[rev-vdW-DF2] transition state for N diffusion into the stepped Rh(211) surface, 9.9 nitrogen adatoms per square nanometer (7 per cell), all left on the surface but the most weakly bound, which is between its best surface site and its best buried site no deeper than 2.15 Å (remark: a whole plane shifted sideways, so it may depend on the slab's size): largest shift in a host atom's position caused by all nitrogen atoms in the cell = 1.44 Å, substrate deformation energy per supercell caused by all its N atoms = 4.22 eV
[RPBE] Ru substituting for Al at the coincidence interface of Al-terminated θ-CuAl2(001) with Ta-terminated WC-type TaN(0001), one solute atom per 1.08 nm², matched at 3:15 surface cells, rotated by 15°, TaN strained by 0.1% and -3.7% (remark: the same calculation in r2SCAN missed its lab check; an idealized interface, with no sites tried inside the TaN; the conductor would break within itself first; the fracture surfaces are metastable): solute-induced change in the work of separation per solute atom in the Rice-Wang model, solute on the CuAl2 side after fracture (negative = embrittling) = -1.02 eV
[HSE06 hybrid DFT] ZrSiO4 [I41/amd], F on O's site, charge 0, spin 1/2, about Cs symmetry, nucleus: F with 1 Si at 1.65 Å and 1 Zr at 2.28 Å, part of the defect, 2.83 Å from the atom with the most spin (remark: this charge is never the stable one; in a test radical the isotropic part was over 25% off the all-electron value): a_iso(¹⁹F) = 540 MHz, anisotropic hf coupling A_aniso of ¹⁹F (A∥ = A_iso + 2A_aniso) = 27.5 MHz
[r2SCAN+rVV10] hydroxylated α-cristobalite SiO2(101) (single silanols, 4.9 OH/nm²), band of the skeletal bend at C bonded to three C and Hf (mixed with the skeletal bend at CH bonded to two C and Hf; 2 modes per cell) at the reacting site after the step O-H* + Hf(MeCp)2Me(OMe) → O-Hf(MeCp)2Me* + MeOH, 1.6 nm² supercell (remark: not checked against measurements; the product may have lower forms): infrared intensity I⊥ (per cell, field perpendicular to the surface plane) = 2.2 km/mol